[HSE06 hybrid DFT] CsCl-type cesium iodide, migration of the iodine vacancy, +1 charge state (remark: not checked against measurements): migration barrier for the shortest hop (4.62 Å) = 0.27 eV
[r²SCAN+rVV10 with HSE06 band edges] CsLiHgTe2 in I-4m2, Te vacancy, in the growth that favours it most: E_form (E_F at midgap) = 0.99 eV
[HSE06 hybrid DFT] In2AlSb3 in I-4m2, tin replacing indium: (+1/0) donor level above the valence band = 0.94 eV, (+1/0) donor level below the conduction band = 0.00 eV
[HSE06 hybrid DFT] diamond cubic silicon in Fd-3m, substitutional tin adjacent to substitutional zinc: pairing energy for Sn_Si^{×} + Zn_Si^{×} ⇌ (Sn_Si-Zn_Si)^{×} (isolated defects minus complex) = 0.43 eV, pairing energy for Sn_Si^{×} + Zn_Si′ ⇌ (Sn_Si-Zn_Si)′ (isolated defects minus complex) = 0.30 eV, pairing energy for Sn_Si^{×} + Zn_Si′′ ⇌ (Sn_Si-Zn_Si)′′ (isolated defects minus complex) = 0.00 eV
[r²SCAN with HSE06 band edges] HgBeSe2 in Pna21, nickel replacing mercury (remark: further charges may be stable): zero-phonon energy for hole capture at a centre of charge -1 = 1.51 eV, Franck–Condon shift for hole capture at charge -1 = 0.23 eV, mean phonon energy of the q → q + 1 hole-capture transition with q = -1 = 32 meV, Huang–Rhys factor (lower bound) for hole capture in the -1 charge state = 7.3, classical barrier for nonradiative hole capture in charge state -1 = 1.74 eV, peak photon energy emitted if hole capture by the -1 charge state is radiative = 1.27 eV
[r²SCAN with HSE06 band edges] podlesnoite (BaCa2(CO3)2F2), lanthanum replacing calcium: (+1/-1) transition level above the valence band = 4.66 eV, (+1/-1) transition level below the conduction band = 2.12 eV
[HSE06 hybrid DFT] diamond-cubic germanium in Fd-3m, substitutional phosphorus adjacent to substitutional tin: pairing energy for P_Ge^{•} + Sn_Ge^{×} ⇌ (P_Ge-Sn_Ge)^{•} (isolated defects minus complex) = 0.16 eV
[r2SCAN meta-GGA] Cr0.75Mn0.25As in P63/mmc, random alloy: energy of mixing = -0.6 meV atom⁻¹, alloy interaction parameter = -0.006 eV per shared site, net spin moment m_s = 1.62 μB per atom, mass density = 6.17 g/cm^3, excess volume relative to Vegard's law = 1.9 %
[r²SCAN+rVV10] Ag2HgSiSe4 in I-42m, neutral silver vacancy, Ag-rich regime: formation energy without structural relaxation = 0.79 eV
[HSE06 hybrid DFT] Ba5SrO6 in C2/m, nickel replacing strontium: (+1/0) donor level above the valence band = 0.43 eV, (+1/0) donor level below the conduction band = 3.05 eV, (0/-1) acceptor level above the valence band = 2.45 eV, (0/-1) acceptor level below the conduction band = 1.03 eV
[r²SCAN+rVV10 with HSE06 band edges] K3BAs2 in C2/c, B vacancy: (0/-1) acceptor level above the valence band = 1.67 eV, (0/-1) acceptor level below the conduction band = 0.43 eV
[r2SCAN meta-GGA] MnFe3Si4 in R3, (11-20) slab, outermost layer half a plane of Si, subsurface FeSi and, on the other side, outermost layer half a plane of Si, subsurface Si and MnSi: mean surface energy γ = 2.09 J m⁻², tensile surface stress averaged over both faces and all in-plane directions = 1.2 N/m